{"compound": "B5PAs3Sb", "space_group": "R3m, No. 160", "method": "GFN1-xTB (tight binding)", "electron band mass [m_0]": 0.36}